Calculated properties

compound; case; method; remark; result
wurtzite-structure GaN containing 8.33 at.% calcium and 4.17 at.% tantalum relative to total cations; stress-free, one quasi-random Ga42Ca4Ta2N48 cell, uniform polarization reversal through the layered hexagonal structure; r2SCAN+rVV10; -; "volume per cation site at the transition state 23.06 Å³; transition-state c/a ratio 1.384; theoretical band gap Eg (at the transition state) 1.72 eV"
silicon-doped wurtzite AlN (6.25% of the cation sites) with 2.08% compensating cation vacancies; (0001) film at 0% biaxial strain, one quasi-random Al44Si3N48 cell; r2SCAN+rVV10; -; "volume per cation 20.59 Å³; axial ratio c/a 1.604; average internal cell parameter u, in units of c 0.3816; mean biaxial stress (tension positive) 0.0 GPa"
h-BN-like AlN with 83.3% Ga substitution on the cation sublattice, layers constrained to be planar; stress-free, one quasi-random Ga40Al8N48 cell; r2SCAN+rVV10; -; "volume per cation 21.74 Å³; axial ratio c/a 1.400"
wurtzite AlN alloyed with Cr at 25% of the cation sites; stress-free, one quasi-random Al36Cr12N48 cell, uniform polarization reversal through the layered hexagonal structure; r2SCAN+rVV10; an electronic state is unsure; "volume per cation site at the transition state 20.27 Å³; transition-state c/a ratio 1.315"
polar orthorhombic (Pca21) Hf0.5Zr0.5O2 with Ti on 6.25% of the cation sites; (111) film at -1% biaxial strain, one quasi-random Hf15Zr15Ti2O64 cell; r2SCAN+rVV10; -; "volume per cation 32.80 Å³; mean polar displacement of the anions from their fluorite sites 0.294 Å; mean biaxial stress (tension positive) -4.1 GPa"
wurtzite AlN alloyed with B at 8.33% of the cation sites; (0001) film at -2% biaxial strain, one quasi-random Al44B4N48 cell; r2SCAN+rVV10; -; "volume per cation 19.33 Å³; axial ratio c/a 1.653; average internal cell parameter u, in units of c 0.3766; mean biaxial stress (tension positive) -11.0 GPa"
wurtzite ZnO alloyed with Ca at 25% of the cation sites; (0001) film at -1% biaxial strain, one quasi-random Zn36Ca12O48 cell; r2SCAN+rVV10; -; "volume per cation 25.45 Å³; axial ratio c/a 1.582; average internal cell parameter u, in units of c 0.3867; mean biaxial stress (tension positive) -1.3 GPa"
polar orthorhombic (Pca21) Hf0.5Zr0.5O2 with Mg on 3.12% of the cation sites and compensating vacancies on 1.56% of the O sites; (111) film at +1% biaxial strain, one quasi-random Zr16Hf15MgO63 cell, lowest unconstrained path found for polarization reversal in 32 formula units; r2SCAN+rVV10; the saddle is unconfirmed; "volume per cation site at the transition state 33.62 Å³; theoretical band gap Eg (at the transition state) 4.59 eV"
wurtzite GaN alloyed with Lu at 41.7% of the cation sites; stress-free, one quasi-random Ga28Lu20N48 cell, lowest unconstrained path found for polarization reversal in 48 formula units; r2SCAN+rVV10; -; "volume per cation site at the transition state 26.70 Å³; transition-state c/a ratio 1.520; theoretical band gap Eg (at the transition state) 1.89 eV"
rock salt Al0.75Sc0.25N with Be on 4.17% of the cation sites and O on 4.17% of the anion sites; stress-free, one quasi-random Al34Sc12Be2N46O2 cell; r2SCAN+rVV10; -; volume per cation 18.11 Å³
non-polar orthorhombic (Pbcn) HfO2 with Y on 6.25% of the cation sites and Nb on 6.25% of the cation sites; stress-free, one quasi-random Hf28Y2Nb2O64 cell; r2SCAN+rVV10; -; volume per cation 36.61 Å³
wurtzite Al0.75Sc0.25N with 12.5% Mg on the cation sublattice compensated by V_N on 4.17% of N sites; stress-free, one quasi-random Al30Sc12Mg6N46 cell; r2SCAN+rVV10; -; "volume per cation 23.16 Å³; axial ratio c/a 1.528; average internal cell parameter u, in units of c 0.4045"
Hf0.5Zr0.5O2 (Pca2₁); (001) film at -2% biaxial strain, one quasi-random Hf16Zr16O64 cell, uniform polarization reversal through the tetragonal structure; r2SCAN+rVV10; -; "volume per cation site at the transition state 32.63 Å³; theoretical band gap Eg (at the transition state) 4.85 eV"
wurtzite-structure AlN containing 12.5 at.% calcium and 12.5 at.% titanium relative to total cations; stress-free, one quasi-random Al36Ca6Ti6N48 cell, lowest unconstrained path found for polarization reversal in 48 formula units; r2SCAN+rVV10; -; "volume per cation site at the transition state 22.93 Å³; transition-state c/a ratio 1.568; theoretical band gap Eg (at the transition state) 1.46 eV"
Hf0.5Zr0.5O2 in the tetragonal P42/nmc structure with Sc replacing 6.25% of the cations, charge-balanced by vacancies on 1.56% of the O sites; clamped to the polar phase's (111) plane at -1% biaxial strain, in its own lowest orientation, one quasi-random Hf15Zr15Sc2O63 cell; r2SCAN+rVV10; -; "volume per cation 33.10 Å³; mean biaxial stress (tension positive) -1.3 GPa"
Hf0.5Zr0.5O2 in the tetragonal P42/nmc structure with Ca replacing 6.25% of the cations, charge-balanced by vacancies on 3.12% of the O sites; clamped to the polar phase's (001) plane at +2% biaxial strain, in its own lowest orientation, one quasi-random Hf15Zr15Ca2O62 cell; r2SCAN+rVV10; the tetragonal cell is distorted, and is tetragonal only on average; "volume per cation 34.77 Å³; mean biaxial stress (tension positive) 7.6 GPa"
ZrO2:Gd (6.25 cat%) in the monoclinic P21/c phase with compensating V_O on 1.56% of sites; clamped to the polar phase's (001) plane at -1% biaxial strain, in its own lowest orientation, one quasi-random Zr30Gd2O63 cell; r2SCAN+rVV10; -; "volume per cation 34.94 Å³; mean biaxial stress (tension positive) -5.5 GPa"
Ti-substituted HfO2 with the tetragonal P42/nmc structure and an Ti cation fraction of 6.25%; clamped to the polar phase's (111) plane at -3% biaxial strain, in its own lowest orientation, one quasi-random Hf30Ti2O64 cell; r2SCAN+rVV10; the tetragonal cell is distorted, and is tetragonal only on average; "volume per cation 33.64 Å³; mean biaxial stress (tension positive) 0.4 GPa"
beryllium-doped zinc blende ZnO, 4.17 at.% on the cation sublattice; stress-free, one quasi-random Zn46Be2O48 cell; r2SCAN+rVV10; -; volume per cation 22.87 Å³
calcium and hafnium co-doped GaN, hexagonal BN-like polymorph with planarity enforced, 8.33% and 8.33% of cation sites respectively; stress-free, one quasi-random Ga40Ca4Hf4N48 cell; r2SCAN+rVV10; -; "volume per cation 23.35 Å³; axial ratio c/a 1.372"
layered hexagonal (held flat) GaN with B on 16.7% of the cation sites; clamped to the wurtzite phase's (0001) plane at +3% biaxial strain, one quasi-random Ga40B8N48 cell; r2SCAN+rVV10; -; "volume per cation 21.78 Å³; axial ratio c/a 1.591; mean biaxial stress (tension positive) 3.9 GPa"
sodium and scandium co-doped ZnO, hexagonal BN-like polymorph with planarity enforced, 4.17% and 4.17% of cation sites respectively; stress-free, one quasi-random Zn44Na2Sc2O48 cell; r2SCAN+rVV10; -; "volume per cation 22.71 Å³; axial ratio c/a 1.293"
polar orthorhombic (Pca21) ZrO2 with Gd on 3.12% of the cation sites and Ta on 3.12% of the cation sites; stress-free, one quasi-random Zr30GdTaO64 cell, uniform polarization reversal with oxygen crossing the cation planes, through Pbcm; r2SCAN+rVV10; 4f levels left out; "volume per cation site at the transition state 33.17 Å³; theoretical band gap Eg (at the transition state) 4.23 eV"
wurtzite GaN with La on 8.33% of the cation sites; (0001) film at -1% biaxial strain, one quasi-random Ga44La4N48 cell, uniform polarization reversal through the layered hexagonal structure; r2SCAN+rVV10; -; "volume per cation site at the transition state 25.03 Å³; transition-state c/a ratio 1.738; theoretical band gap Eg (at the transition state) 1.68 eV"
wurtzite-structure GaN with an overall cation-site Sc fraction of 25% and the dopants filling adjacent cation layers along c in turn; stress-free, Ga36Sc12N48 cell, uniform polarization reversal through the layered hexagonal structure; r2SCAN+rVV10; -; "volume per cation site at the transition state 23.02 Å³; transition-state c/a ratio 1.294; theoretical band gap Eg (at the transition state) 1.59 eV"
ZrO2, antipolar o-phase (Pbca), Si on 6.25% of cation sites, 3.12% of O sites vacant and uncompensated; stress-free, one quasi-random Zr30Si2O62 cell; r2SCAN+rVV10; -; volume per cation 33.38 Å³
polar orthorhombic (Pca21) Hf0.5Zr0.5O2 with Ga on 6.25% of the cation sites and compensating vacancies on 1.56% of the O sites; stress-free, one quasi-random Hf15Zr15Ga2O63 cell, uniform polarization reversal with oxygen crossing the cation planes, through Pbcm; r2SCAN+rVV10; -; "volume per cation site at the transition state 32.52 Å³; theoretical band gap Eg (at the transition state) 3.82 eV"
polar orthorhombic (Pca21) Hf0.5Zr0.5O2 with Sc on 12.5% of the cation sites and compensating vacancies on 3.12% of the O sites; (001) film at +2% biaxial strain, one quasi-random Hf14Zr14Sc4O62 cell; r2SCAN+rVV10; -; "volume per cation 34.40 Å³; mean polar displacement of the anions from their fluorite sites 0.211 Å; mean biaxial stress (tension positive) 7.7 GPa"
h-BN-like Al0.83Sc0.17N with 4.17% La substitution on the cation sublattice, layers constrained to be planar; stress-free, one quasi-random Al38Sc8La2N48 cell; r2SCAN+rVV10; -; "volume per cation 21.59 Å³; axial ratio c/a 1.258"
polar Pca2₁ phase of Hf0.5Zr0.5O2 with 3.12 cat.% Y and 3.12 cat.% Ta; stress-free, one quasi-random Hf15Zr15YTaO64 cell, uniform polarization reversal through the tetragonal structure; r2SCAN+rVV10; -; "volume per cation site at the transition state 33.65 Å³; theoretical band gap Eg (at the transition state) 4.37 eV"
wurtzite AlN with 12.5% Ca on the cation sublattice compensated by V_N on 4.17% of N sites; stress-free, one quasi-random Al42Ca6N46 cell; r2SCAN+rVV10; -; "volume per cation 21.91 Å³; axial ratio c/a 1.577; average internal cell parameter u, in units of c 0.3938"
neodymium-doped zinc blende GaN, 4.17 at.% on the cation sublattice; stress-free, one quasi-random Ga46Nd2N48 cell; r2SCAN+rVV10; -; volume per cation 23.22 Å³